Simulation summary

r2SCAN molecular dynamics gives the recoil ejection of AlF from the surface of fluorinated α-Al2O3(1-102), with 8.2 terminal F and 8.2 bridging F per nm² (kick along the outward normal to the group AlF as a whole with ligands that it shared with its neighbours, which has 5 Al-O and 2 F-Al bonds to the surface and whose Al lies 3.19 Å below the highest atom, 1.22 nm² cell at 0 K) (remark: not checked against measurements) an outward kinetic energy left to the AlF3 once it has escaped (estimated after a recoil of 21.16 eV) of 0.85 eV.